Crystal, Symmetry, System, Method, Remark, Top optical phonon [cm-1]
BaCaSe2, P63/mmc, on the lattice of BaCaS2, LDA, without LO-TO splitting, 283